First-principles data

Formula	Space group	Case	Functional	Calculated energy band gap [eV]	expt.
double perovskite La₂MgTiO₆	-	-	HSE	4.94	-
thallium iron titanium oxide (TlFe₃TiO₇)	#149	-	r2SCAN+U	2.69	-
strontium cadmium antimonide (SrCdSb₂)	#62	-	r2SCAN+rVV10	0.00	-
intermetallic Cs₄Pb₅	#79	start: r²SCAN	GW (G₀W₀@r2SCAN)	1.41	-
scheelite-type AgTcO4	I41/a	-	HSE	2.74	-
thallium lutetium scandium oxide (TlLu₆Sc₅O₁₈)	#6	-	HSE	3.86	-
GeMo₂Si₃N₈	#6	-	HSE	2.01	-
lithium calcium antimonide (LiCaSb)	#186	-	HSE	0.95	-
Ce₂(CN₂)N₂	#12	spin-paired calculation	r2SCAN+rVV10	1.09	-
KHgF3	Pm-3m	-	HSE	2.27	-
thallium hafnium bromide (Tl₂HfBr₆)	#14	-	HSE	3.79	-
intermetallic KHg₂	#190	-	r²SCAN	0.00	KHg2 (Imma): band gap 0 eV (a metal, no gap)